Computed values

PBE run on FeB-type TiSi [Pnma], Mg substituting for Ti, 12.5% Mg finished: average DOS within approximately ±0.4 eV of the Fermi level = 0.458 states/eV per atom
optB88-vdW run on BiScSe2Te [R3m, No. 160], 2D slab, 1 layer finished: cleavage energy E_cl = 0.40 J/m²
PBEsol run on InPS4 [C2, No. 5], point defect As(S) (site 1 of 2), under +0.75% of biaxial strain in the (100) plane, 25% As finished: lattice parameter a = 8.033 Å, b = 9.036 Å, unit-cell parameter c = 5.612 Å, ⟨d_NN⟩ at the dopant site = 2.309 Å, change in cell volume per atom = -0.690 %
PBEsol run on Si3Ge2Sn (11-20) [P3m1, No. 156], 4.0 Å film, hydrogen-capped finished: slab thickness between the outermost non-H nuclei = 2.195 Å, minimum interatomic distance excluding H atoms = 2.348 Å
PBEsol run on ZrNiGeSi [Pm, No. 6], point defect Sb(Si) (4-fold site), 25% Sb finished: average DOS within approximately ±0.4 eV of the Fermi level = 0.546 states/eV per atom
HSE06 run on Sn2SbCl (11-20) [R-3m, No. 166], 6.7 Å film finished: vacuum work function = 4.37 eV
HSE06@PBE run on cesium oxide [Pnnm, No. 58] finished: calculated largest spacing between adjacent energy levels near the Fermi level = 2.417 eV, calculated E_gap (HOMO-LUMO) = 2.417 eV [experimental value: Cs2O (R-3m): band gap 2.0 eV]
LDA run on Al2PbGeI2 [P3m1], sheet, 2 layers (remark: doubtful) finished: cleavage energy E_cl = 0.24 J/m²
optB88-vdW run on B1 hafnium nitride finished: average DOS within approximately ±0.4 eV of the Fermi level = 0.310 states/eV per atom, ω_max(Γ) of the simulation cell = 473.7 cm-1
PET-OMat-S (machine-learned potential) run on TaCo2Cu (11-20) [P3m1, No. 156], 5.3 Å film finished: γ_surf = 1.56 J/m²
PBE run on RhB [P63/mmc] finished: average DOS within approximately ±0.2 eV of the Fermi level = 0.129 states/eV per atom
PBE run on BaLaGaO4 [P2_12_12_1, No. 19], point defect Cd(Ga), 1 in 4 finished: substitutional energy = 4.04 eV